First-principles data

| Crystal | Space group | System | Theory | Result |
|---|---|---|---|---|
| V5Ru | Cmmm, #65 | - | optB88-vdW | average DOS within approximately ±0.2 eV of the Fermi level 0.950 states/eV per atom |
| TaPt5 | C2/m, #12 | (001)-plane biaxial strain: +3%, cell clamped out of plane | PBEsol | average DOS within approximately ±0.2 eV of the Fermi level 0.725 states/eV per atom; energy relative to the unstrained structure 49.30 meV/atom; mean biaxial stress (tension positive) 15.81 GPa |
| AuPt3 | Pmmm, #47 | - | rMS-RPBEl | average DOS within approximately ±0.2 eV of the Fermi level 1.370 states/eV per atom; Fermi velocity averaged over the Fermi surface 3.243 10⁵ m/s |
| ScNb4Cu | P4/mmm, #123 | - | rVV10 | average DOS within approximately ±0.2 eV of the Fermi level 1.086 states/eV per atom |
| In2AgSn2 | P3m1 | - | SCAN+rVV10 | average DOS within approximately ±0.2 eV of the Fermi level 0.462 states/eV per atom |
| Ba3BiO | Pm-3m, #221 | - | r2SCAN | average DOS within approximately ±0.2 eV of the Fermi level 0.522 states/eV per atom; Voigt–Reuss–Hill shear modulus 23.22 GPa; aggregate Young's modulus Y (VRH) 58.54 GPa; single-crystal elastic constant C11 72.64 GPa; single-crystal elastic constant C12 24.86 GPa; single-crystal elastic constant C44 22.78 GPa |
| CaAl2Si2 | P63/mmc, #194 | - | LDA | average DOS within approximately ±0.2 eV of the Fermi level 0.194 states/eV per atom |
| Sn2Pb3Si3 | Cmm2 | +1% biaxial strain in the (001) plane | HSE06 | average DOS within approximately ±0.2 eV of the Fermi level 0.085 states/eV per atom; energy relative to the unstrained structure 1.571 meV/atom; mean biaxial stress (tension positive) 0.759 GPa |
| CoNiAg | I4mm, #107 | - | r2SCAN | average DOS within approximately ±0.2 eV of the Fermi level 0.730 states/eV per atom; Fermi velocity averaged over the Fermi surface 3.100 10⁵ m/s; spin polarisation in the vicinity of the Fermi level -65.85 %; largest atomic spin magnetic moment 2.044 μB |
| Si2CGe | P-4m2, #115 | under 7.5 GPa | MS-PBEl | average DOS within approximately ±0.2 eV of the Fermi level 0.169 states/eV per atom; Fermi velocity averaged over the Fermi surface 4.778 10⁵ m/s |
| Sr2Pd2Ag | Immm | +0.75% shear strain between [010] and [100] | r2SCAN | average DOS within approximately ±0.2 eV of the Fermi level 0.307 states/eV per atom; energy relative to the unstrained structure 0.149 meV/atom; σ_shear 0.262 GPa |
| PtPd3Ge2Si2 | Amm2, #38 | - | HSE06 | average DOS within approximately ±0.2 eV of the Fermi level 0.170 states/eV per atom |